Calculated properties

Calculations on [Hf(HO2)(OH)3(H2O)2](aq) (distorted pentagonal bipyramidal, singlet, ligand bound by 1 O and 1 OH, protonated at coordinated O; ligand, in any protonation state: peroxide) with ωB97M-V/SMD//B3LYP-D4 with no outer waters yield a HOMO energy level (E_HOMO) of -10.283 eV, an ε_LUMO (orbital may be diffuse) of 0.624 eV, a gas-to-solution transfer energy (continuum solvent model) of -206.6 kJ mol⁻¹ and a μ of 14.57 D.
Calculations on an O atom (bonded to 3 Ga; 3.27 Å from the defect) at an O vacancy holding two H (charge +2; as one H on metal and a hydroxyl; the missing O was bonded to 3 Ga; nearest metals Ga at 1.6 Å, Ga at 2.0 Å, Ga at 2.3 Å, Zn at 3.1 Å and Ga at 3.2 Å) in amorphous gallium-zinc oxide (2:1 Ga:Zn) with r²SCAN (remark: such values missed their lab check; a learned potential made the glass) yield a ¹⁷O quadrupolar coupling constant C_Q of 4.97 MHz and a ηQ of 0.41.
Calculations on the etch step (*O)3Si(OH) + HF(g) + NH3(g) → (*O)2SiF(OH) + *OH + NH3(g) (HF breaking the Si-O back bond, with NH3 as the proton's relay) on amorphous SiO2 with 4.1 OH per nm² (at a site where one Si atom starts bonded to O at 1.60, O at 1.63, O at 1.64, O at 1.64 Å, 1.45 nm² cell) with ωB97M-V//r²SCAN+rVV10 with a CCSD(T) cluster correction (remark: not checked against measurements; one patch of a glass that a learned potential made; one site of one small amorphous model; the surface is metastable, as it has a lower form) yield a pre-reaction coadsorption energy of both molecules, negative when bound of -1.55 eV, a ΔEr from isolated reactants to desorbed products of -0.84 eV and an energy change from the separated reactants to the products as adsorbed, desorption not included of -1.48 eV.
With ωB97X-D3(BJ), we obtain for gaseous MoCpF2⁻ (triplet, anion of: (cyclopentadienyl)difluoromolybdenum) a lowest Hirshfeld spin population (Nα − Nβ) on one F atom of 0.08 and a highest fluorine atomic spin population (Hirshfeld) of 0.09.